{"formula": "Nb3Co5Ni3", "sg": "Cm", "xc": "r2SCAN", "remark": "doubtful: it includes the strain energy of another functional's geometry", "formation energy referenced to the C2/m phases of Nb3Co8 and Nb3Ni8 [meV atom⁻¹]": 43.55}